First-principles data

1. Al6Sb5As (Pm): HSE06 theoretical band gap 1.44 eV
2. NiAs-type BaO (P63/mmc), -1% biaxial strain in the (0001) plane: PBE strain normal to the (0001) plane 0.380 %
3. TaIrCo₂ (P4/mmm): r²SCAN+rVV10 lowest optical phonon at the zone centre (negative if imaginary) 131.6 cm⁻¹
4. ordered NiSi₀.₁₂₅Ge₀.₈₇₅ (Pm), ε_biax = +2.4% in the (001) plane, all other strains zero: PBEsol mean distance to the nearest neighbour 2.345 Å, shortest distance from Ni to its first shell of neighbours 2.289 Å, longest distance from Ni to its first shell of neighbours 2.919 Å
5. hcp Rh: PBE density 12.04 g/cm³, mean distance to the nearest neighbour 2.706 Å, lattice constant a 2.729 Å, lattice constant c 4.399 Å, mean distance from the Rh site to its 12 nearest neighbours 2.718 Å; vs lab value: Rh (Fm-3m): density 12.41 g/cm³ (at STP)
6. KNbO₃ (Pm3̄m): HSE06 theoretical smallest direct gap 3.255 eV
7. CdZn3Se2Te2 (Pm): PET-OMAD-S (machine-learned potential) (remark: without LO-TO splitting) top optical phonon 211 cm-1
8. ordered Ga₀.₅Al₀.₅N (P3m1), -1.6% biaxial strain parallel to (0001): PET-OMAD-S (machine-learned potential) (remark: without LO-TO splitting) top optical phonon 703 cm-1
9. In2GaSb3 (I-4m2): SCAN theoretical band gap 0.00 eV
10. SrHfO3 (Pnma): SevenNet-l3i5 (machine-learned potential) volume 13.9 Å³/atom
11. Mo₂GaC MAX phase (P6₃/mmc): LDA density of states within about 0.2 eV of the Fermi level 0.577 states/eV per atom
12. Si2GeO6 (C222), +1.6% uniaxial strain along [100]: PBEsol energy relative to the unstrained cell 1.286 meV/atom, uniaxial stress, positive in tension 1.910 GPa